First-principles data

At the Boltzmann equation in r²SCAN level, Al4Si3N8 (space group R3m) (temperature: 300, grain: 20) shows a κ$_{l}$,avg (300 K, phonon BTE, r2SCAN) of 90.74 W m-1 K-1, a κ$_{lat}$ along the lowest-conductivity axis (T = 300 K, BTE, r²SCAN) of 88.10 W m-1 K-1, a ratio of largest to smallest principal lattice thermal conductivity at 300 K from the phonon Boltzmann equation at the r²SCAN level of 1.04, a r2SCAN BTE mode-averaged phonon linewidth normalized by frequency at 300 K of 0.23 %, a proportion of κ$_{L}$ due to wave-like phonon tunnelling at 300 K (Boltzmann equation, r2SCAN) of 0.62 % and an average lattice thermal conductivity at 300 K for a grain size of 20 nm (r2SCAN) of 14.8 W m-1 K-1.

At the Boltzmann equation in r²SCAN level, cubic spinel Zn$_{2}$GeO$_{4}$ (temperature: 300) shows a κ$_{l}$,avg (300 K, phonon BTE, r2SCAN) of 11.00 W m-1 K-1, a minimum over directions of the r2SCAN lattice thermal conductivity (LTC) at 300 K of 11.0 W m-1 K-1, a ratio of largest to smallest principal lattice thermal conductivity at 300 K from the phonon Boltzmann equation at the r²SCAN level of 1.00, a r2SCAN BTE mode-averaged phonon linewidth normalized by frequency at 300 K of 2.53 % and a proportion of κ$_{L}$ due to wave-like phonon tunnelling at 300 K (Boltzmann equation, r2SCAN) of 4.97 %.

According to Boltzmann equation in r²SCAN+rVV10, Cs$_{2}$CdSnTe$_{4}$ (space group I-42m) (temperature: 300) has a κ$_{l}$,avg (300 K, phonon BTE, r2SCAN) of 0.94 W m-1 K-1, a κ$_{lat}$ along the lowest-conductivity axis (T = 300 K, BTE, r²SCAN) of 0.72 W m-1 K-1, a ratio of largest to smallest principal lattice thermal conductivity at 300 K from the phonon Boltzmann equation at the r²SCAN level of 1.92, a mean phonon Γ/ω (r2SCAN+vdW, 300 K) of 2.4 % and a proportion of κ$_{lat}$ due to interband phonon tunnelling at 300 K (r2SCAN with vdW interactions) of 7.00 %.

According to Boltzmann equation in r²SCAN, ZrSnO$_{4}$ (space group Pmn2$_{1}$) (temperature: 300, grain: 20) has a κ$_{l}$,avg (300 K, phonon BTE, r2SCAN) of 22.86 W m-1 K-1, a κ$_{lat}$ along the lowest-conductivity axis (T = 300 K, BTE, r²SCAN) of 18.88 W m-1 K-1, a ratio of largest to smallest principal lattice thermal conductivity at 300 K from the phonon Boltzmann equation at the r²SCAN level of 1.54, a r2SCAN BTE mode-averaged phonon linewidth normalized by frequency at 300 K of 1.31 %, a proportion of κ$_{L}$ due to wave-like phonon tunnelling at 300 K (Boltzmann equation, r2SCAN) of 2.64 % and an average lattice thermal conductivity at 300 K for a grain size of 20 nm (r2SCAN) of 7.7 W m-1 K-1.

At the Boltzmann equation in r²SCAN level, Ge3AsP3 (space group Pnma) (temperature: 300) shows a κ$_{l}$,avg (300 K, phonon BTE, r2SCAN) of 16.52 W m-1 K-1, a minimum over directions of the r2SCAN lattice thermal conductivity (LTC) at 300 K of 3.37 W m-1 K-1, a κ$_{L}$,max/κ$_{L}$,min (r2SCAN, 300 K) of 11.3, a mean relative phonon linewidth at 300 K (r2SCAN) of 0.3 % and a proportion of κ$_{L}$ due to wave-like phonon tunnelling at 300 K (Boltzmann equation, r2SCAN) of 0.31 %.

According to Boltzmann equation in r²SCAN+rVV10, CdSb$_{2}$ (space group I4$_{1}$22) (temperature: 300) has a κ$_{l}$,avg (300 K, phonon BTE, r2SCAN) of 1.72 W m-1 K-1, a κ$_{lat}$ along the lowest-conductivity axis (T = 300 K, BTE, r²SCAN) of 1.33 W m-1 K-1, a ratio of largest to smallest principal lattice thermal conductivity at 300 K from the phonon Boltzmann equation at the r²SCAN level of 1.90, a r2SCAN BTE mode-averaged phonon linewidth normalized by frequency at 300 K of 3.10 % and a proportion of κ$_{L}$ due to wave-like phonon tunnelling at 300 K (Boltzmann equation, r2SCAN) of 5.00 %.

According to Boltzmann equation in r²SCAN, ScGaO3 (space group C2/m) (temperature: 300, grain: 20) has a κ$_{l}$,avg (300 K, phonon BTE, r2SCAN) of 21.99 W m-1 K-1, a κ$_{lat}$ along the lowest-conductivity axis (T = 300 K, BTE, r²SCAN) of 15.38 W m-1 K-1, a ratio of largest to smallest principal lattice thermal conductivity at 300 K from the phonon Boltzmann equation at the r²SCAN level of 2.09, a r2SCAN BTE mode-averaged phonon linewidth normalized by frequency at 300 K of 1.00 %, a proportion of κ$_{L}$ due to wave-like phonon tunnelling at 300 K (Boltzmann equation, r2SCAN) of 1.00 % and an average lattice thermal conductivity at 300 K for a grain size of 20 nm (r2SCAN) of 7.2 W m-1 K-1.

According to Boltzmann equation in r²SCAN, BeO (space group P63mc) (temperature: 300, grain: 20) has a κ$_{l}$,avg (300 K, phonon BTE, r2SCAN) of 312.80 W m-1 K-1, a κ$_{lat}$ along the lowest-conductivity axis (T = 300 K, BTE, r²SCAN) of 257.55 W m-1 K-1, a ratio of largest to smallest principal lattice thermal conductivity at 300 K from the phonon Boltzmann equation at the r²SCAN level of 1.32, a r2SCAN BTE mode-averaged phonon linewidth normalized by frequency at 300 K of 0.18 %, a proportion of κ$_{L}$ due to wave-like phonon tunnelling at 300 K (Boltzmann equation, r2SCAN) of 0.18 % and an average lattice thermal conductivity at 300 K for a grain size of 20 nm (r2SCAN) of 51.1 W m-1 K-1. Experimentally, BeO (wurtzite, P63mc) has a thermal conductivity of 250 W/(m K) (ceramic).